Calculated properties

HgZnSeTe (R3m); PET-MAD-S 1.6+D3(BJ) (machine-learned potential); second-order elastic constant C44 16.45 GPa; VRH Poisson's ratio 0.339; polycrystalline longitudinal sound velocity 3.200 km s⁻¹; v_t (polycrystal) 1.581 km s⁻¹; elastic-constant Debye temperature T_D 173.2 K
W₄Mo₃ (I4/mmm); PBEsol; second-order elastic constant C44 127.8 GPa; VRH Poisson's ratio 0.300; polycrystalline longitudinal sound velocity 5.619 km s⁻¹; v_t (polycrystal) 3.006 km s⁻¹; elastic-constant Debye temperature T_D 400.7 K